{"formula": "Al(CH3)Cp adsorbed on Al-terminated D023-ZrAl3(110)", "xc": "rev-vdW-DF2", "remark": "this method missed its lab check; some starts fell apart, so it may be short-lived", "formation energy, ΔE_form, using solid Al, CH4 gas and H2 gas as references [eV]": 5.28}